Simulation summary

DFT-LDA gives Zr5Ru4Co in P4/mmm (at 3 GPa) (remark: doubtful) a N(E) within ~0.2 eV of E_F of 0.487 states/eV per atom.

DFT-LDA gives A15 Nb3Si in Pm-3n (+2.4% uniaxial strain along [001]) a N(E) within ~0.2 eV of E_F of 1.221 states/eV per atom.

r2SCAN meta-GGA predicts that GaHgLa in P6₃/mmc (using the LaZnGa cell parameters) has a N(E) within ~0.2 eV of E_F of 0.637 states/eV per atom.

GW (G₀W₀@PBEsol) predicts that Ir₂RuGe in Fm-3m has a N(E) within ~0.2 eV of E_F of 1.848 states/eV per atom and a spin polarization near E_F of -33.59 %.